DFT-r2SCAN run on CaMgPt [P-62m] finished: Im ε_inter at ħω = 0.5 eV = 51, Im ε_inter at ħω = 0.75 eV = 40, Im ε_inter at ħω = 1 eV = 28, Im ε_inter at ħω = 1.25 eV = 24, Im ε_inter at ħω = 1.5 eV = 28, Im ε_inter at ħω = 2 eV = 17